formula	system	method	remark	net spin magnetization summed over all S sites [electrons]	net spin magnetization summed over all Si sites [electrons]
diamond cubic Si	S–vacancy pair (S_{Si}–V_{Si}), -1 charge state, S = 1/2, symmetry close to Cs	r²SCAN on HSE06 geometries	sensitive to the k-mesh	0.01	0.99